Computed values

formula & system & theory & remark & isotropic ⁶⁹Ga hyperfine coupling a [MHz] & axial ⁶⁹Ga hyperfine coupling b (A∥ = a + 2b) [MHz] \\
\hline
GaN & In_{Ga}–Fe_{Ga} complex, charge 0, spin 5/2, about Cs symmetry, nucleus: Ga with 4 N at 1.94 to 1.95 Å, 3.15 Å from the atom with the most spin, mean of 2 alike & PBEsol on HSE06 geometries & the isotropic part lacks core polarization & 10.0 & 1.19 \\